- amorphous Ga2O3, Ga atom (bonded to 5 O; 2.70 Å from the defect) at an O vacancy (charge +2; the missing O was bonded to 3 Ga; nearest metals Ga at 2.0 Å, Ga at 2.1 Å, Ga at 2.7 Å, Ga at 3.0 Å and Ga at 3.0 Å): r2SCAN (remark: such values missed their lab check; a learned potential made the glass) quadrupole coupling C_Q of ⁷¹Ga -26.5 MHz, field-gradient asymmetry η 0.80
- non-crystalline InGaZnO₄, Ga atom (bonded to 4 O; 3.67 Å from the defect) at an O vacancy (charge 0; the missing O was bonded to 1 Ga and 3 Zn; nearest metals Zn at 1.7 Å, Zn at 1.8 Å, Ga at 1.8 Å, Zn at 2.6 Å and In at 3.4 Å): HSE06 on r2SCAN geometries (remark: such values missed their lab check; a learned potential made the glass) quadrupole coupling C_Q of ⁷¹Ga 11.9 MHz
- amorphous In-Ga-Zn-O (In:Ga:Zn = 1:3:2), Ga atom (bonded to 5 O; to 4 O without the defect; 3.33 Å from the defect) at an O vacancy holding two H (charge 0; as two H on metals; the missing O was bonded to 1 Ga and 3 Zn; nearest metals Ga at 1.8 Å, Zn at 2.0 Å, Zn at 2.2 Å, Zn at 2.2 Å and Ga at 3.0 Å): r2SCAN (remark: such values missed their lab check; a learned potential made the glass) quadrupole coupling C_Q of ⁷¹Ga 5.9 MHz, field-gradient asymmetry η 0.70